First-principles data

At the HSE06 ΔSCF on r²SCAN geometries level, an In atom (neighbours O at 2.06, 2.08, 2.17 and 2.25 Å; H at 1.88 Å; nearest metal In at 3.09 Å; 1.88 Å from the defect) at an O vacancy holding one H (charge +1; as H on metal; the missing O was bonded to 2 In and 1 Ga; nearest metals In at 2.0 Å, In at 2.2 Å, Ga at 2.9 Å, Ga at 3.1 Å and Zn at 3.2 Å) in amorphous InGaZnO4 of low density (5.53 g/cm³) (remark: not checked against measurements; a learned potential made the glass; without the cell's charged background, about 0.2 eV higher per unit of positive charge) shows an E_B(In 3d) − ⟨E_B(In 3d, defect-free film)⟩ of 0.16 eV.